DFT results

Task: estimate the DFT (r2SCAN) result for P substituting for Te in Cd4MnSe4Te [I-4] (1 in 4).
Answer: M_tot per cell 19 μB and largest local spin magnetic moment μ_spin 4.389 μB

Task: estimate the DFT (PBEsol) result for V_Zn⁰ in Se4 Sn1 Zn2 [No. 111] (28-atom supercell).
Answer: M_tot per cell 2 μB and largest local spin magnetic moment μ_spin 0.289 μB